reduced-density amorphous InGaZnO4 (ρ = 5.24 g cm⁻³), Zn atom (neighbours O at 1.91, 1.95 and 2.13 Å; H at 1.68 Å; nearest metal Zn at 2.85 Å; 1.68 Å from the defect) at an O vacancy holding one H (charge 0; as H on metal; the missing O was bonded to 1 In and 2 Zn; nearest metals Zn at 1.6 Å, Zn at 2.0 Å, In at 2.1 Å, Zn at 3.8 Å and In at 4.0 Å) by r²SCAN (remark: not checked against measurements; a learned potential made the glass; it may ionize in a larger cell; the isotropic part lacks core polarization; this form is never the stable one in HSE06) → isotropic ⁶⁷Zn hyperfine coupling constant 83.4 MHz, ⁶⁷Zn HFC tensor principal value of least magnitude 79.2 MHz, ⁶⁷Zn HFC tensor principal value of intermediate magnitude 80.2 MHz, principal ⁶⁷Zn HFCC (largest in magnitude) 90.8 MHz
amorphous GaZnO_x (Ga/Zn = 2/1), Zn atom (neighbours O at 1.93, 1.94, 2.21 and 2.34 Å; H at 1.75 Å; nearest metal Ga at 2.85 Å; 1.75 Å from the defect) at an O vacancy holding two H (charge +1; as H2; the missing O was bonded to 2 Ga and 2 Zn; nearest metals Ga at 2.2 Å, Ga at 2.3 Å, Zn at 2.3 Å, Zn at 2.4 Å and Zn at 3.4 Å) by LAK on r²SCAN geometries (remark: not checked against measurements; a learned potential made the glass; the isotropic part lacks core polarization; this form is never the stable one in HSE06) → isotropic ⁶⁷Zn hyperfine coupling constant 177 MHz, ⁶⁷Zn HFC tensor principal value of least magnitude 167 MHz, ⁶⁷Zn HFC tensor principal value of intermediate magnitude 172 MHz, principal ⁶⁷Zn HFCC (largest in magnitude) 191 MHz